DFT results

## Si (Fd-3m) with Tl on 3.12% of the Si sites (1.5×10²¹ cm⁻³), periodic array of neutral dopants, at the undoped r2SCAN lattice
r²SCAN results
mean linear lattice strain if the cell were freed: 0.632 %
linear lattice strain per dopant density: 4.08 Å³